Computed values

- SnAs2Se4 in R-3m: rVV10 formation energy -0.19 eV per atom
- MgCd2Zn5Te8 in P3m1: r²SCAN formation energy -0.60 eV per atom
- Ba2MgCu in R3m: LDA (remark: doubtful: it includes the strain energy of another functional's geometry) formation energy 0.07 eV per atom
- W4SiC2P in P-6m2: BEEF-vdW formation energy 0.08 eV per atom
- Rb2SrCd2S4 in C2/m: rev-vdW-DF2 (remark: doubtful: it includes the strain energy of another functional's geometry) formation energy -1.27 eV per atom
- Zr3TaN4 in Pmm2: HSE06 (remark: doubtful: it includes the strain energy of another functional's geometry) formation energy -1.63 eV per atom
- TaRhCoMn in I-4m2: MACE-MPA-0 (machine-learned potential) formation energy -0.26 eV per atom
- Ta4SiC2As in P-6m2: HSE06 formation energy -0.69 eV per atom
- Zn3InGaSe6 in R3m: HSE06 (remark: doubtful: it includes the strain energy of another functional's geometry) formation energy -0.71 eV per atom
- LuSc3In4 in I4/mmm: SevenNet-l3i5 (machine-learned potential) formation energy -0.45 eV per atom
- Eu2PdPtGe6 in Amm2: PBEsol formation energy -0.70 eV per atom
- AlLa2 in C2/c: PBEsol formation energy -0.22 eV per atom